Computed values

crystal & space group & case & theory & remark & result \\
\hline
Nb (niobium) & No. 229 & vacancy-mediated lanthanum diffusion, substituting for Nb, as a complex with a vacant Nb site & optB86b-vdW on r²SCAN geometries & the same calculation in r2SCAN missed its lab check on differences between solutes & activation energy for diffusion including vacancy formation, thermal equilibrium vacancies 2.95 eV; activation energy of diffusion at a fixed vacancy concentration 0.15 eV \\
MgO (magnesium oxide) & - & vacancy–scandium defect pair (Vac_Mg–Sc_Mg), charge +1, spin 1, about C2v symmetry, nucleus: O with 6 Mg at 2.06 to 2.13 Å, 2.94 Å from the atom with the most spin, mean of 2 alike & hybrid DFT (HSE06) & HSE06, which gave the structure, may spread the hole too far & oxygen-17 hyperfine interaction tensor eigenvalue closest to zero 1.58 MHz; oxygen-17 hyperfine interaction tensor eigenvalue with the middle absolute value 1.66 MHz; ¹⁷O A-tensor eigenvalue of largest magnitude -5.67 MHz; A_iso^core(¹⁷O) 1.93 MHz \\